At the GLLB-SC level, rhombohedral HfMgSe₃ [R-3, rhombohedral] shows an effective mass of electrons of 0.97 m_e.

At the DFT (PBEsol) level, rhombohedral HgZn₃S₂Se₂ [R3m, rhombohedral] shows an effective mass of electrons of 0.09 m_e.

According to DFT (PBEsol), tetragonal Na₂MgSiSe₄ [I-42m, tetragonal] has an effective mass of electrons of 0.24 m_e.

At the DFT (r2SCAN) level, triclinic AlInZnSeTe₃ [P1, triclinic] (remark: doubtful) shows an effective mass of electrons of 0.42 m_e.

At the rMS-RPBEl level, trigonal RhCdTlI₆ [P312, trigonal] shows an effective mass of electrons of 0.79 m_e.

At the DFT (r2SCAN) level, tetragonal Bi₂Mg₄O [I4/mmm, tetragonal] (remark: doubtful: the gap is so narrow that the bands may be inverted) shows an effective mass of electrons of 0.23 m_e.

At the BEEF-vdW level, trigonal SeAsPO₆F₂ [P3, trigonal] shows an effective mass of electrons of 1.52 m_e.

At the DFT (PBEsol) level, Zn6S3Se2Te [P31m] shows an effective mass of electrons of 0.14 m_e.

At the DFT (r2SCAN) level, triclinic CdZn₃Be₂S₄Te₂ [P1, triclinic] shows an effective mass of electrons of 0.21 m_e.

According to GAM, trigonal Ca₂SrTe₃ [P-3m1, trigonal] has an effective mass of electrons of 0.40 m_e.

At the rVV10 level, Hg2PI2 [P-1] (remark: doubtful) shows an effective mass of electrons of 0.33 m_e.

According to DFT (PBEsol), monoclinic Al₂Ge₂O₇ [C2/m, monoclinic] has an effective mass of electrons of 0.34 m_e.